Computed values

Q: What does HSE06 give for Cd substituting for Zr in beta-ZrSi [Cmcm] (25% Cd)?
A: The density of states within about 0.4 eV of the Fermi level is 0.363 states/eV per atom.